DFT results

crystal, symmetry, system, method, remark, result
gas-phase reaction CH3CH2SH + Si(NH2)(OSiH3)3 → NH3 + Si(OSiH3)3(SCH2CH3), -, second reactant: a molecular model of an amino group on oxide; surface modeled: silicon oxynitride, ωB97X-D3(BJ), -, "length of the first reactant's hydrogen–sulfur bond undergoing reaction 1.34 Å; H-S Mayer BO (reacting bond, reactant 1) 0.97; d(Si–N) of the reacting bond in the second reactant 1.70 Å; MBO of the reacting Si–N bond in reactant 2 1.31; Hirshfeld atomic charge of Si at the reaction center in reactant 2 0.58 e"
SiHCl3_ads → SiCl3_ads + H_ads on silicon-terminated tetragonal WSi2(112), -, -, rev-vdW-DF2, -, "Si–H distance in the transition state, breaking bond 1.60 Å; ν‡ (magnitude of the imaginary frequency, fixed slab) 100 cm^-1; net charge on the adsorbate at the saddle point (Bader partitioning) -0.36 e; ΔE_ZPE‡ for the forward reaction -0.07 eV"
otherwise H-passivated Si(001)-2×1 surface, -, "reaction SiH2Cl2(g) → SiH2Cl* + Cl* (dissociative adsorption) at neighbouring atoms of two dimers in one row (bare Ge and bare Ge), 2.36 nm² cell", transition-state theory on rev-vdW-DF2//r²SCAN+rVV10, r2SCAN+rVV10 missed its lab check on barriers; a barrierless path may exist, "log10 of the surface reaction rate constant in s⁻¹, starting from the adsorbed state, at 800 °C 10.7; log10 of the surface reaction rate constant in s⁻¹, starting from the adsorbed state, at 1000 °C 10.9"
alpha-aluminum(III) oxide, "R-3c, rhombohedral", "nearest-neighbor C_{Al}–O_{i} pair, charge 0, spin 1/2, about C1 symmetry, nucleus: Al with 6 O at 1.81 to 2.08 Å, 1.88 Å from the atom with the most spin", PBEsol on HSE06 geometries, this charge is never the stable one, ²⁷Al quadrupolar coupling constant -6.45 MHz; net spin within the atom's Voronoi cell -0.002 electrons